Simulation summary

## ordered Mg₀.₃₇₅Zn₀.₆₂₅O (Imm2), cadmium substitutional on magnesium (site 2 of 3), 1 in 6
PBE+D3(BJ) results
substitution energy E_sub: 3.5 eV

## baddeleyite-type TiO₂(001), 12.3 Å film
HSE06 results
calculated VBM–CBM gap: 4.2 eV
lab value: TiO2 (TiO2(B)): band gap 3.0 eV (n-type)

## AlN(110) (F-43m), 15.5 Å film
revPBE+D3(BJ) results
electron affinity: 2.6 eV
lab value: AlN (wurtzite, P63mc): electron affinity 1.9 eV (298 K)

## Ag₃Au, (0001) slab, about 10 Å thick, with In for the outermost Ag
GGA-PBEsol results
density of states within about 0.2 eV of the Fermi energy: 0.311 states/eV per atom

## ordered Ga₀.₅Al₀.₅N (Pmc2₁), silicon substitutional on gallium, 1 in 8
revTPSS results
remark: doubtful: it includes the strain energy of another functional's geometry
substitution energy E_sub: 0.6 eV

## Al₂GeSiO₇ (Cm), fluorine substitutional on oxygen (site 5 of 5), 3.57% F
HSE06@PBE results
calculated maximum gap around the Fermi energy: 2.964 eV
calculated gap between the highest occupied and lowest unoccupied levels: 1.413 eV
net spin magnetisation per cell: 1 μB

## ordered Hf₀.₇₅Zr₀.₂₅Mn₂ (P3m1)
r²SCAN results
remark: doubtful: it includes the strain energy of another functional's geometry
mixing enthalpy with respect to P63/mmc ZrMn₂ and P63/mmc HfMn₂: 21.53 meV per atom

## SnV₂GeH₂ (Pmm2)
AM05 results
volume per atom: 11 Å³ per atom

## AlNb₂N₃ (C2/m)
GGA-PBEsol results
volume per atom: 10 Å³ per atom

## ordered WGe₀.₂₅Si₁.₇₅ (Amm2), neutral germanium-on-tungsten antisite (next to 10 Si), 24-atom cell
GGA-PBEsol results
density of states within about 0.4 eV of the Fermi energy: 0.290 states/eV per atom

## AlBN₂(010) (Cm), 5.3 Å film
GGA-PBEsol results
electron affinity: 3.1 eV

## 1T-IrTe₂, freestanding sheet, 1 layer
GGA-PBE results
density of states within about 0.2 eV of the Fermi energy: 0.911 states/eV per atom